Compound & Symmetry & Functional & Remark & E$_{form}$ [eV per atom] \\
\hline
Ag$_{12}$GaPt$_{3}$ & Im$\bar{3}$m, No. 229 & PET-MAD-S 1.6 (machine-learned potential) & - & -0.02 \\
Pb3Sn2S4Se & I4mm & DFT-PBEsol & - & -0.52 \\
AlNZr$_{3}$ & Cmcm, No. 63 & DFT-PBEsol & - & -1.07 \\
CF$_{2}$Y$_{2}$ & P$\bar{3}$m1, No. 164 & WC & doubtful: it includes the strain energy of another functional's geometry & -2.57 \\